{"compound": "Se4SnV", "space_group": "C2/m, #12", "system": "freestanding sheet, 1-layer slab", "method": "rVV10", "energy of cleavage [J/m2]": 0.43}
{"compound": "1T-TaTe2", "space_group": "P-3m1, #164", "system": "freestanding sheet, 2-layer", "method": "r2SCAN+D3(BJ)", "energy of cleavage [J/m2]": 0.45}
{"compound": "Mo3S2SeTe3", "space_group": "Cm, #8", "system": "freestanding sheet, 2-layer", "method": "r2SCAN+rVV10", "energy of cleavage [J/m2]": 0.41}
{"compound": "ScSeCl", "space_group": "Pmmn", "system": "sheet, 2 layers", "method": "HSE06+D3", "energy of cleavage [J/m2]": 0.19}
{"compound": "MoS2Se2W", "space_group": "C2/m, #12", "system": "freestanding sheet, 2-layer", "method": "HSE06+D3", "energy of cleavage [J/m2]": 0.32}
{"compound": "Zr3TaSe8", "space_group": "R-3m", "system": "sheet, 2 layers", "method": "r2SCAN+D3(BJ)", "energy of cleavage [J/m2]": 0.36}
{"compound": "S10Ti2Zr3", "space_group": "C2/m, #12", "system": "freestanding sheet, 2-layer", "method": "r2SCAN+D3(BJ)", "remark": "doubtful", "energy of cleavage [J/m2]": 0.39}
{"compound": "Se10Sn3Zr2", "space_group": "C2/m, #12", "system": "freestanding sheet, 1-layer slab", "method": "r2SCAN+D3(BJ)", "energy of cleavage [J/m2]": 0.32}
{"compound": "Sn2S3", "space_group": "P21/m", "system": "sheet, 1 layer", "method": "rVV10", "energy of cleavage [J/m2]": 0.44}
{"compound": "AlSe", "space_group": "P63mc, #186", "system": "freestanding sheet, 2-layer", "method": "LDA", "energy of cleavage [J/m2]": 0.13}
{"compound": "AlCl3", "space_group": "R-3, #148", "system": "freestanding sheet, 4-layer", "method": "rVV10", "energy of cleavage [J/m2]": 0.26}
{"compound": "AsCuO2", "space_group": "P-1, #2", "system": "freestanding sheet, 3-layer", "method": "r2SCAN+D3(BJ)", "energy of cleavage [J/m2]": 0.46}